{"compound": "Al2B2Fe3(111) surface", "space_group": "Cmmm", "method": "r2SCAN", "surface energy [J/m2]": 1.9}
{"compound": "CdGe2O5", "space_group": "P-1", "method": "r²SCAN+rVV10", "magnetic moment [μB/atom]": 0.0}
{"compound": "Fe2GaSi", "space_group": "Fm-3m", "method": "r2SCAN", "remark": "the magnetic order is undecided", "largest atomic moment [μB]": 0.84, "magnetisation [T]": 0.00, "size of the spin polarisation at Fermi level [%]": 0.00, "lead of parallel spins over the best other order [meV per magnetic atom]": -4}
{"compound": "C4Nb3Zr", "space_group": "R-3m", "method": "a learned potential, at 300 K with vibrations, on a structure that the potential relaxed and DFT didn't", "volume at 300 K with vibrations by a learned potential [Å³ per atom]": 11.54}
{"compound": "CaO6Sc4", "space_group": "C2/m", "method": "r2SCAN", "shear modulus [GPa]": 95.8, "Young's modulus [GPa]": 237}
{"compound": "HfMo2", "space_group": "Fd-3m", "method": "r2SCAN", "energy given off on taking up solid S [eV per S atom]": 2.88, "mass that the first step takes up as S [%]": 8.7}
{"compound": "orthorhombic Ag3Sn(001) surface", "system": "another cut", "method": "r2SCAN", "surface energy [J/m2]": 0.7}
{"compound": "Co7Hf2", "space_group": "Fmmm", "method": "r2SCAN", "density [g/cm³]": 11.05, "energy above competing phases [meV/atom]": 23, "cohesive energy [eV/atom]": 5.29, "states at Fermi level [per eV per atom]": 0.92}